r2SCAN meta-GGA gives Be2(SO4)F2 [I-42m, no. 121] an average volume per atom of 14.8 Å³/atom.
r2SCAN meta-GGA predicts that Gd2ONF [P2/m, no. 10] has an average volume per atom of 14.5 Å³/atom.